Calculated properties

When an N atom (in C6H18N3Ti; bonded to 2 C and Ti) of the adsorbed product of the step O-H* + Ti(NMe2)4 → O-Ti(NMe2)3* + HNMe2 on hydroxylated (111) surface of bixbyite-type Y2O3 with a bridging OH coverage of 3.1 nm⁻² (adsorbed at an areal density of 0.52/nm²) is calculated with HSE06 ΔSCF on r²SCAN+rVV10 geometries (remark: its lab check passed, but had no case like this; the product may have lower forms), the binding energy Eb of the nitrogen 1s level with respect to the vacuum level of the surface without adsorbates (calibrated to one measured line) is 402.43 eV.

We ran r²SCAN+rVV10 on one H2O molecule in amorphous Na2Si2O5 (at one cell's bottleneck, in a ring of 1 Na, 5 Si and 6 O atoms, centred 2.21 Å from the nearest atom of the undisturbed glass, closest contact H to O 1.58 Å, at the transition state) (remark: a learned potential made the glass; for the intact gas, which may also react with the glass; a lower path may be missing) and found that its net charge of the molecule from Bader analysis is -0.06 e, its largest bond distance within the molecule is 0.978 Å, its maximum atomic displacement of the glass is 0.35 Å and its distortion energy of the glass matrix is 0.59 eV.

We ran r²SCAN on the P63mc phase of ZnO incorporating 2.6×10²¹ Mo atoms per cm³ in place of 6.25% of its Zn atoms (periodic array of neutral dopants, at the undoped r2SCAN lattice, a competing form, site symmetry 3m) (remark: not checked against measurements) and found that its energy relative to the preferred form with site symmetry m is 0.20 eV, its average distance from Mo to its nearest neighbors is 2.039 Å, its shortest nearest-neighbour bond length at the molybdenum atom is 2.035 Å, its maximum nearest-neighbor (NN) distance d_max of Mo is 2.050 Å, its distance of Mo from the ideal lattice position is 0.24 Å and its net magnetisation per impurity atom is 3.06 Bohr magnetons.

We ran HSE06 ΔSCF on an O atom (bonded to 3 Al at 1.82 to 1.93 Å; 2.8 Å from the defect's centre; 4.6 Å into the amorphous Al2O3 from the interface) at an O vacancy (charge 0; 1.9 Å into the amorphous Al2O3 from the interface) in a stack of amorphous Al2O3 on bixbyite In2O3(001) (remark: atoms' shifts narrowly missed their lab check; one small model of the interface; includes this model's interface dipole) and found that its core-level O 1s binding-energy shift (relative to the mean line inside the bixbyite In2O3 without the defect) is 1.21 eV.

When V at an Ta site in a-Ta2N (mean across local environments, one per site) is calculated with RPBE on r²SCAN geometries (remark: not checked against measurements; a learned potential made the glass; sites were chosen for an easy hop of the host's atom), the solute–vacancy binding energy for an adjacent Ta vacancy (positive = attraction) is -0.10 eV, the migration barrier into a neighboring Ta vacancy is 0.51 eV and the relative activation energy for vacancy hopping vs Ta (barrier difference less binding) is -0.06 eV.

We ran ωB97M-V/SMD//B3LYP-D4 on the second transition state in the aqueous cleavage of the Si-N bond of Si(OH)2F-NHSiH3 (a cluster model of silicon nitride) by OH⁻ with N(CH3)4⁺ (3 further explicit waters, etchant at 1 mol/L, its parts already together, associative path; at this point: H transfer) and found that its Si-N Wiberg bond order (bond to the leaving group) is 0.49, its intrinsic atomic orbital (IAO) charge on the Si center is 1.86 e and its IAO partial charge of the leaving nitrogen atom is -1.05 e.

We ran r²SCAN-D4/SMD//B3LYP-D4 on Ge–Ge bond rupture on OH⁻ attack in aqueous medium (germanium represented by the cluster GeH2(GeH3)–GeH3) (without additional explicit water molecules, etchant 1 mol L⁻¹, associative route) (remark: this method missed its lab check; with so few waters the barrier may be far off; ωB97M-V's barriers for Ge and SiGe are far above those from measured etch rates) and found that its free energy of activation ΔG_act (25 °C, max. rise from reactants or any prior minimum) is 57.2 kJ/mol and its lg(k/s⁻¹) per bond from Eyring theory at 25 °C and c(etchant) = 1 mol/L is 2.8.

We ran HISS on an N dangling bond (backed by three Ga) with added F near the interface of SiO2 on the polar faces of Al0.25Ga0.75N (1.1 Å into the Al0.25Ga0.75N from interface 2, the N face, (000-1), of Al0.25Ga0.75N against SiO2) (remark: one site in one model; shallow levels aren't counted; a lower structure may be missing; the passivant doesn't stay bonded at the defect; the defect moves or rebonds away from this site; the carrier is trapped on other atoms nearby) and found that its most stable defect charge state with the Fermi energy at the valence-band maximum of Al0.25Ga0.75N is 2 e and its q(EF = E_CBM), Al0.25Ga0.75N is -2 e.

We ran r²SCAN on a silver substitutional on indium in InAlP2 [P-4m2] (remark: this charge state isn't settled) and found that its Ag–P nearest-neighbour bond length for charge +1 is 2.48 Å and its Ag dopant offset from the lattice site at q = +1 is 0.02 Å.

We ran G0W0@ωB97X-D3(BJ)//ωB97X-D3(BJ) on gaseous GaMe(iPr) (name: isopropyl(methyl)gallium) (remark: not checked against measurements) and found that its vertical ionization energy from occupied level 7 (counted from the HOMO, degenerate levels as one) is 13.7 eV, its vertical ionization energy from occupied level 8 (counted from the HOMO, degenerate levels as one) is 14.0 eV, its vertical ionization energy from occupied level 9 (counted from the HOMO, degenerate levels as one) is 15.1 eV, its vertical ionization energy from occupied level 10 (counted from the HOMO, degenerate levels as one) is 15.5 eV, its vertical ionization energy from occupied level 11 (counted from the HOMO, degenerate levels as one) is 18.9 eV and its vertical ionization energy from occupied level 12 (counted from the HOMO, degenerate levels as one) is 21.7 eV.

When a tungsten substitutional on magnesium in Mg3CdTe4 [P-43m] (ordered phase of the alloy) is calculated with DD-RSH-CAM (remark: spin-orbit coupling matters here, and is left out; less sure for a partly filled d or f shell), the (2+/+) thermodynamic transition level above the valence band edge is 1.03 eV, the (2+/+) thermodynamic transition level below the conduction band edge is 2.33 eV, the (+/0) thermodynamic transition level above the valence band edge is 1.75 eV, the (+/0) thermodynamic transition level below the conduction band edge is 1.60 eV, the (0/-) thermodynamic transition level above the valence band edge is 2.76 eV and the (0/-) thermodynamic transition level below the conduction band edge is 0.59 eV.

When the etch step (*O)3Si(CH3) + HF(g) + NH3(g) → (*O)2SiF(CH3) + *OH + NH3(g) (HF breaking the Si-O back bond, with NH3 as the proton's relay) on α-cristobalite SiO2(101) with 4.9 Si-CH3 per nm² (1.63 nm² surface cell) is calculated with HSE06-D3(BJ)//r²SCAN+rVV10 with a CCSD(T) cluster correction (remark: not checked against measurements), the combined adsorption energy E_ads of both molecules in the pre-reaction complex (negative if favourable) is -0.85 eV, the relative energy of the separated products (separated reactants = 0) is 0.13 eV and the energy of reaction from infinitely separated reactants to surface-bound products prior to desorption is 0.00 eV.